Calculated properties

With r2SCAN meta-GGA, we obtain for the (010) surface of Zr3Pt2CuInSn2 (space group Imm2, orthorhombic) a surface energy per unit area of 1.84 J m⁻².
Calculations on the (100) surface of LiCu5Mg3Zn4Al4Se16 (space group P1, triclinic) with r2SCAN meta-GGA (remark: may be polar) yield a surface energy per unit area of 0.48 J m⁻².
Calculations on the (01-12) surface of Cs2Dy2SeS3 (space group R-3m, rhombohedral) with r²SCAN+rVV10 yield a surface energy per unit area of 0.47 J m⁻².
With r2SCAN meta-GGA, we obtain for the (001) surface of Ba5Sn2O9 (space group I4/mmm, tetragonal) a surface energy per unit area of 0.54 J m⁻².
With r2SCAN meta-GGA, we obtain for the (001) surface of SrHgCd2GeS6 (space group Cc) (remark: may be polar) a surface energy per unit area of 0.44 J m⁻².
With DFT (PBEsol), we obtain for the (10-10) surface of CaNi4B (space group P6/mmm, hexagonal) a surface energy per unit area of 1.94 J m⁻².
Calculations on the (110) surface of Ru7Nb9O32 (space group Fmm2, orthorhombic) with r2SCAN meta-GGA yield a surface energy per unit area of 1.32 J m⁻².
Calculations on the (100) surface of Na2GeO3 (space group Cmc21) with r2SCAN meta-GGA yield a surface energy per unit area of 0.46 J m⁻².
With r2SCAN meta-GGA, we obtain for the (10-10) surface of Ba3Sr4Ge13 (space group P3, trigonal) a surface energy per unit area of 0.52 J m⁻².
Calculations on the (001) surface of Hf2AlGe (space group Amm2) with DFT (PBEsol) yield a surface energy per unit area of 1.82 J m⁻².
With r2SCAN meta-GGA, we obtain for the (010) surface of Ag2Te2O7 (space group Imma) a surface energy per unit area of 0.84 J m⁻².
Calculations on the (0001) surface of TiNb13ReB30 (space group P-6m2, hexagonal) with r2SCAN meta-GGA yield a surface energy per unit area of 2.54 J m⁻².
With r²SCAN+rVV10, we obtain for the (110) surface of Cs2ZrSnTe4 (space group P2/m, monoclinic) (remark: perhaps lowered by a distortion) a surface energy per unit area of 0.29 J m⁻².
Calculations on the (110) surface of LiNiSb (space group F-43m, cubic) (NSP calculation) with r²SCAN+rVV10 yield a surface energy per unit area of 1.11 J m⁻².
With r2SCAN meta-GGA, we obtain for the (11-24) surface of TbBeP (space group P63/mmc) a surface energy per unit area of 1.44 J m⁻².
Calculations on the (21-31) surface of YCo5 (space group P6/mmm) with r2SCAN meta-GGA yield a surface energy per unit area of 2.05 J m⁻².
Calculations on the (110) surface of Pd4PtIn2Al (space group Pbam, orthorhombic) with r²SCAN+rVV10 yield a surface energy per unit area of 1.69 J m⁻².
With r2SCAN meta-GGA, we obtain for the (110) surface of B20 RuGe a surface energy per unit area of 1.81 J m⁻².
With r2SCAN meta-GGA, we obtain for the (0001) surface of KNb12C8Se8 (space group P63/mmc) a surface energy per unit area of 0.19 J m⁻².
Calculations on the (013) surface of Y3W2SbO12 (space group P2) with r2SCAN meta-GGA yield a surface energy per unit area of 0.72 J m⁻².
Calculations on the (101) surface of ε1-Cu3Ge with r2SCAN meta-GGA yield a surface energy per unit area of 1.11 J m⁻².
With r2SCAN meta-GGA, we obtain for the (130) surface of MgZn2O3 (space group Immm, orthorhombic) a surface energy per unit area of 0.92 J m⁻².
With r2SCAN meta-GGA, we obtain for the (20-21) surface of SrPt3Al2 (space group P6/mmm, hexagonal) (alt. termination) a surface energy per unit area of 1.41 J m⁻².
With r2SCAN meta-GGA, we obtain for the (02-21) surface of Zr2Fe3Pd (space group R-3m, rhombohedral) a surface energy per unit area of 2.08 J m⁻².